DFT results

compound	system	method	volume per cation at the transition state [Å³]	c/a at the transition state	calculated band gap Eg (at the transition state) [eV]
Ga-doped wurtzite Al0.67Sc0.33N with Ga on 8.33% of cation sites	(0001) film, equibiaxial strain -2%, one SQS realization (Al28Sc16Ga4N48), lowest unconstrained path found for polarization switching in 48 f.u.	r2SCAN+rVV10	23.13	1.629	3.58